monoclinic La₈NiAu₂ (C2/m, #12) was studied in r2SCAN, where its number of electrons in occupied 5d states per La atom equals 2.3, its normalized first moment of the occupied La 5d projected density of states about E_F equals -1.31 eV, its number of electrons in occupied 4f states per La atom equals 0.1, its normalized first moment of the occupied La 4f projected density of states about E_F equals -1.10 eV, its number of electrons in occupied 3d states per Ni atom equals 8.8 and its normalized first moment of the occupied Ni 3d projected density of states about E_F equals -1.77 eV.
Within r2SCAN+U+rVV10, orthorhombic K₂LiMnCl₅ (Cmc2₁, #36) is found to have a number of electrons in occupied 3p states per K atom of 6.0, a K 3p-band center vs. VBM (occupied states) of -11.65 eV, a number of electrons in occupied 3d states per Mn atom of 5.2, a Mn 3d-band center vs. VBM (occupied states) of -2.81 eV, a number of electrons in occupied 3p states per Cl atom of 5.7 and a Cl 3p-band center vs. VBM (occupied states) of -1.87 eV.
hexagonal Ni₂PdCu₆ (P-6m2, #187) was studied in r2SCAN, where its number of electrons in occupied 3d states per Ni atom equals 8.9, its normalized first moment of the occupied Ni 3d projected density of states about E_F equals -1.65 eV, its number of electrons in occupied 4d states per Pd atom equals 9.3, its normalized first moment of the occupied Pd 4d projected density of states about E_F equals -3.28 eV, its number of electrons in occupied 3d states per Cu atom equals 9.8 and its normalized first moment of the occupied Cu 3d projected density of states about E_F equals -2.82 eV.
monoclinic Y₂IrGa (P2₁/m, #11) was studied in r2SCAN, where its number of electrons in occupied 4p states per Ga atom equals 2.3 and its normalized first moment of the occupied Ga 4p projected density of states about E_F equals -2.21 eV.
Within r2SCAN, hexagonal MnPtZn (P-62m, #189) is found to have a number of electrons in occupied 3d states per Mn atom of 5.5, a normalized first moment of the occupied Mn 3d projected density of states about E_F of -3.31 eV, a number of electrons in occupied 5d states per Pt atom of 9.2, a normalized first moment of the occupied Pt 5d projected density of states about E_F of -3.71 eV, a number of electrons in occupied 3d states per Zn atom of 10 and a normalized first moment of the occupied Zn 3d projected density of states about E_F of -7.45 eV.
rhombohedral Tl₃Bi₃PuS₈ (R-3m, #166) was studied in r2SCAN+rVV10, where its number of electrons in occupied 6s states per Tl atom equals 1.9, its Tl 6s-band center vs. VBM (occupied states) equals -4.33 eV, its number of electrons in occupied 6p states per Tl atom equals 0.9, its number of electrons in occupied 6s states per Bi atom equals 2.0, its Bi 6s-band center vs. VBM (occupied states) equals -10.01 eV and its number of electrons in occupied 6p states per Bi atom equals 2.1.
orthorhombic LaGd₃O₄Cl₄ (Amm2, #38) was studied in r2SCAN, where its number of electrons in occupied 5d states per La atom equals 1.2, its La 5d-band center vs. VBM (occupied states) equals -2.15 eV, its number of electrons in occupied 4f states per La atom equals 0.2, its La 4f-band center vs. VBM (occupied states) equals -1.16 eV, its number of electrons in occupied 5d states per Gd atom equals 1.2 and its Gd 5d-band center vs. VBM (occupied states) equals -2.10 eV.
Within r2SCAN+rVV10, triclinic C₁₄H₁₇BF₂N₄ (P-1, #2) is found to have a number of electrons in occupied 2p states per N atom of 3.2, a N 2p-band center vs. VBM (occupied states) of -5.87 eV, a number of electrons in occupied 2p states per F atom of 5.5 and a F 2p-band center vs. VBM (occupied states) of -6.08 eV.
tetragonal InBi₂ (I4/mmm, #139) was studied in r2SCAN+rVV10, where its number of electrons in occupied 5s states per In atom equals 1.4, its normalized first moment of the occupied In 5s projected density of states about E_F equals -4.83 eV, its number of electrons in occupied 5p states per In atom equals 1.8, its number of electrons in occupied 6s states per Bi atom equals 1.8, its normalized first moment of the occupied Bi 6s projected density of states about E_F equals -10.69 eV and its number of electrons in occupied 6p states per Bi atom equals 3.0.
Within r2SCAN, monoclinic Cm(SO₄)Cl (P2₁/c, #14) is found to have a number of electrons in occupied 3p states per Cl atom of 5.4, a Cl 3p-band center vs. VBM (occupied states) of -1.49 eV, a number of electrons in occupied 2p states per O atom of 4.8 and an O 2p-band center vs. VBM (occupied states) of -3.22 eV.
monoclinic K₂Co(SeO₄)₂·6H₂O (P2₁/c, #14) was studied in r2SCAN+U, where its number of electrons in occupied 3p states per K atom equals 6.0, its K 3p-band center vs. VBM (occupied states) equals -11.76 eV, its number of electrons in occupied 3d states per Co atom equals 7.2, its Co 3d-band center vs. VBM (occupied states) equals -1.90 eV, its number of electrons in occupied 1s states per H atom equals 0.4 and its H 1s-band center vs. VBM (occupied states) equals -7.48 eV.
tetragonal Mo₅Si₃ was studied in r2SCAN, where its number of electrons in occupied 4d states per Mo atom equals 5.4, its normalized first moment of the occupied Mo 4d projected density of states about E_F equals -3.08 eV, its number of electrons in occupied 3p states per Si atom equals 2.7 and its normalized first moment of the occupied Si 3p projected density of states about E_F equals -4.50 eV.
Within r2SCAN, orthorhombic Y₂Au₃Zn₉ (Cmcm, #63) is found to have a number of electrons in occupied 4d states per Y atom of 2.7, a normalized first moment of the occupied Y 4d projected density of states about E_F of -2.27 eV, a number of electrons in occupied 5d states per Au atom of 9.7, a normalized first moment of the occupied Au 5d projected density of states about E_F of -5.24 eV, a number of electrons in occupied 3d states per Zn atom of 10 and a normalized first moment of the occupied Zn 3d projected density of states about E_F of -7.61 eV.
Within r2SCAN, Ca2Pd5Sn3 (Cmc21) is found to have a number of electrons in occupied 4d states per Pd atom of 9.4, a normalized first moment of the occupied Pd 4d projected density of states about E_F of -3.01 eV, a number of electrons in occupied 5s states per Sn atom of 1.5, a normalized first moment of the occupied Sn 5s projected density of states about E_F of -7.68 eV, a number of electrons in occupied 5p states per Sn atom of 2.9 and a normalized first moment of the occupied Sn 5p projected density of states about E_F of -3.01 eV.
Within r2SCAN+rVV10, tetragonal Nd₂BiN (P4/nmm, #129) is found to have a number of electrons in occupied 5d states per Nd atom of 1.7, a normalized first moment of the occupied Nd 5d projected density of states about E_F of -2.54 eV, a number of electrons in occupied 6s states per Bi atom of 1.7, a normalized first moment of the occupied Bi 6s projected density of states about E_F of -10.48 eV, a number of electrons in occupied 6p states per Bi atom of 3.8 and a normalized first moment of the occupied Bi 6p projected density of states about E_F of -1.91 eV.
Within r2SCAN, cubic YRhIrIn (F-43m, #216) is found to have a number of electrons in occupied 4d states per Y atom of 2.2, a normalized first moment of the occupied Y 4d projected density of states about E_F of -3.07 eV, a number of electrons in occupied 4d states per Rh atom of 8.4, a normalized first moment of the occupied Rh 4d projected density of states about E_F of -2.46 eV, a number of electrons in occupied 5d states per Ir atom of 8.1 and a normalized first moment of the occupied Ir 5d projected density of states about E_F of -2.59 eV.
orthorhombic RbHgBrCl₂ (Cmcm, #63) was studied in r2SCAN+rVV10, where its number of electrons in occupied 4p states per Rb atom equals 6.0, its Rb 4p-band center vs. VBM (occupied states) equals -9.17 eV, its number of electrons in occupied 5d states per Hg atom equals 9.9, its Hg 5d-band center vs. VBM (occupied states) equals -5.63 eV, its number of electrons in occupied 4p states per Br atom equals 5.7 and its Br 4p-band center vs. VBM (occupied states) equals -0.93 eV.
tetragonal Hf₄RhZn₃ (P4/mmm, #123) was studied in r2SCAN, where its number of electrons in occupied 5d states per Hf atom equals 3.4, its normalized first moment of the occupied Hf 5d projected density of states about E_F equals -2.35 eV, its number of electrons in occupied 4d states per Rh atom equals 8.3, its normalized first moment of the occupied Rh 4d projected density of states about E_F equals -3.38 eV, its number of electrons in occupied 3d states per Zn atom equals 9.9 and its normalized first moment of the occupied Zn 3d projected density of states about E_F equals -7.56 eV.
Within r2SCAN+U, trigonal Cu₂CoGaO₄ (P-3m1, #164) is found to have a number of electrons in occupied 4p states per Ga atom of 0.7, a Ga 4p-band center vs. VBM (occupied states) of -5.70 eV, a number of electrons in occupied 2p states per O atom of 5.0 and an O 2p-band center vs. VBM (occupied states) of -4.91 eV.
Within r2SCAN, rhombohedral Y₃Rh₄ (R-3, #148) is found to have a number of electrons in occupied 4d states per Y atom of 2.0, a normalized first moment of the occupied Y 4d projected density of states about E_F of -2.38 eV, a number of electrons in occupied 4d states per Rh atom of 8.5 and a normalized first moment of the occupied Rh 4d projected density of states about E_F of -2.03 eV.
La2Au4ZnSi3 (P-4m2) was studied in r2SCAN, where its number of electrons in occupied 5d states per La atom equals 2.3, its normalized first moment of the occupied La 5d projected density of states about E_F equals -2.70 eV, its number of electrons in occupied 4f states per La atom equals 0.2, its normalized first moment of the occupied La 4f projected density of states about E_F equals -2.10 eV, its number of electrons in occupied 5d states per Au atom equals 9.5 and its normalized first moment of the occupied Au 5d projected density of states about E_F equals -5.54 eV.
orthorhombic NiRh₂Te₂ (Ibam, #72) was studied in r2SCAN, where its number of electrons in occupied 3d states per Ni atom equals 8.9, its normalized first moment of the occupied Ni 3d projected density of states about E_F equals -1.98 eV, its number of electrons in occupied 4d states per Rh atom equals 8.4, its normalized first moment of the occupied Rh 4d projected density of states about E_F equals -2.39 eV, its number of electrons in occupied 5s states per Te atom equals 1.7 and its normalized first moment of the occupied Te 5s projected density of states about E_F equals -12.67 eV.
tetragonal Yb₂Zr₂O₅Se₂ (I4/mmm, #139) was studied in r2SCAN, where its number of electrons in occupied 5d states per Yb atom equals 1.4, its normalized first moment of the occupied Yb 5d projected density of states about E_F equals -3.61 eV, its number of electrons in occupied 4f states per Yb atom equals 13.4, its normalized first moment of the occupied Yb 4f projected density of states about E_F equals -1.10 eV, its number of electrons in occupied 4d states per Zr atom equals 1.8 and its normalized first moment of the occupied Zr 4d projected density of states about E_F equals -5.00 eV.
double perovskite Ba₂LuTaO₆ was studied in r2SCAN, where its number of electrons in occupied 5d states per Ta atom equals 2.4, its Ta 5d-band center vs. VBM (occupied states) equals -3.32 eV, its number of electrons in occupied 2p states per O atom equals 5.1 and its O 2p-band center vs. VBM (occupied states) equals -1.85 eV.
Within r2SCAN, cubic HfCoZnAl (F-43m, #216) is found to have a number of electrons in occupied 3p states per Al atom of 2.8 and a normalized first moment of the occupied Al 3p projected density of states about E_F of -3.68 eV.
Ru2IrGa4 (I4/mmm) was studied in r2SCAN, where its number of electrons in occupied 4p states per Ga atom equals 2.0 and its normalized first moment of the occupied Ga 4p projected density of states about E_F equals -4.35 eV.
Within r2SCAN+rVV10, monoclinic Rb₂BaPbBr₆ (P2₁/c, #14) is found to have a number of electrons in occupied 6p states per Pb atom of 1.4, a number of electrons in occupied 4p states per Br atom of 5.7 and a Br 4p-band center vs. VBM (occupied states) of -1.24 eV.
triclinic C₂₂H₂₄O₆S₂ (P-1, #2) was studied in r2SCAN+rVV10, where its number of electrons in occupied 3p states per S atom equals 4.0 and its S 3p-band center vs. VBM (occupied states) equals -2.24 eV.
tetragonal Mg₂PtAu (P4/mmm, #123) was studied in r2SCAN, where its number of electrons in occupied 5d states per Pt atom equals 9.4, its normalized first moment of the occupied Pt 5d projected density of states about E_F equals -3.44 eV, its number of electrons in occupied 5d states per Au atom equals 9.8 and its normalized first moment of the occupied Au 5d projected density of states about E_F equals -5.08 eV.
orthorhombic Sc₂CuB₆ (Pbam, #55) was studied in r2SCAN, where its number of electrons in occupied 3d states per Sc atom equals 1.8, its normalized first moment of the occupied Sc 3d projected density of states about E_F equals -3.13 eV, its number of electrons in occupied 3d states per Cu atom equals 9.5, its normalized first moment of the occupied Cu 3d projected density of states about E_F equals -3.94 eV, its number of electrons in occupied 2p states per B atom equals 2.6 and its normalized first moment of the occupied B 2p projected density of states about E_F equals -4.26 eV.
rhombohedral ordered Y₂AgGa₀.₅Al₀.₅ (R-3m, #166) was studied in r2SCAN, where its number of electrons in occupied 4p states per Ga atom equals 2.7, its normalized first moment of the occupied Ga 4p projected density of states about E_F equals -1.71 eV, its number of electrons in occupied 3p states per Al atom equals 2.7 and its normalized first moment of the occupied Al 3p projected density of states about E_F equals -1.77 eV.
orthorhombic K₂Zn₂Be₂Si₃O₁₁ (Imma, #74) was studied in r2SCAN, where its number of electrons in occupied 2p states per O atom equals 5.2 and its O 2p-band center vs. VBM (occupied states) equals -2.70 eV.